First-principles data

CdZnTeSe in R3m, No. 160; HSE03 (remark: doubtful: it includes the strain energy of another functional's geometry); mixing energy relative to CdZnSe₂ and CdZnTe₂ in the R3m structure: -8.993 meV/atom
Sn₃SiS₈, substitutional bismuth on the tin site (site 2 of 2) in a sheet, site fraction 1/6; optB86b-vdW; vacuum work function: 6.43 eV
(11-20) In₂Al₃P₄As surface in R3m, No. 160, 8.0 Å slab; r2SCAN; VBM depth below vacuum: 5.76 eV
(11-20) WC-type TaN surface, 5.8 Å slab; PBE; average DOS within approximately ±0.2 eV of the Fermi level: 0.571 states/eV per atom
(110) Mg₄ZnO₅ surface in I4/m, No. 87, 18.9 Å slab; PBEsol; γ_surf: 1.72 J m⁻²
(11-20) TiHfCN surface in R3m, No. 160, 6.3 Å slab; r2SCAN (remark: doubtful: it includes the strain energy of another functional's geometry); γ_surf: 3.26 J m⁻²
(100) orthorhombic MgSiN₂ surface in Pna2₁, No. 33, 5.3 Å slab; PBE; EA: 2.17 eV
Ag₂InGaSe₄ in C2, No. 5, neutral selenium antisite on the indium site, (110) biaxial strain ε = +2.4%, 32-atom cell, relative to the pure elements; PBEsol; ΔEf: 2.62 eV